Formula; Space group; Case; Method; Relative energy vs. the Cm ordering with 39% heteroatomic pairs [meV/atom]
Hg₃ZnMg₂Sr₂Si₄; Cm; ordered Cm structure with 50% unlike-atom pairs; PET-OMAD-S (machine-learned potential); -0.028
Ga4Se3S; Cm; Cm order with 50% unlike pairs; rVV10; -1.520